Simulation summary

[AM05] AgTlTe (silver thallium telluride) [Pnma]: electron band mass = 0.18 m₀
[GGA-PBE] B1 In2 N3 [Cmc2_1]: electron band mass = 0.18 m₀
[GGA-PBE] strontium hafnium oxide [Imma], +3% isotropic strain within the (001) plane: electron band mass = 0.59 m₀
[GGA-PBE] InGaAl2N4 (indium gallium aluminum nitride) [P3m1], +2% isotropic strain within the (0001) plane: electron band mass = 0.18 m₀
[GGA-PBE] Cs2SnI6 [Fm-3m] (remark: doubtful: the gap is so narrow that the bands may be inverted): electron band mass = 0.22 m₀
[GGA-PBEsol] Y2InGaO6 [P-6m2]: electron band mass = 0.37 m₀
[DFT-LDA] magnesium metagermanate [P4mm], at a pressure of 1 GPa: electron band mass = 0.24 m₀
[GGA-PBE] yttrium orthoniobate [Cmmm], at a pressure of 7.5 GPa: electron band mass = 0.84 m₀